Computed values

[PET-OMat-S (machine-learned potential)] BaCo2Si2 (space group I4/mmm, #139): heat of formation = -0.47 eV per atom
[ωB97X] Cd2HgZn3Se6 (space group P3m1): calculated band gap Eg = 5.41 eV
[r2SCAN meta-GGA] WGe2 (space group I4/mmm): Debye temperature derived from elastic moduli = 469.5 K
[HSE06+D3(BJ)] Hg3GeS4 (space group P1, #1): heat of formation = -0.37 eV per atom